crystal & space group & method & density of states N(E) averaged over approximately EF ± 0.4 eV [states/eV per atom] \\
\hline
AsS5Y6 & C2/m & vdW-DF2 & 0.425 \\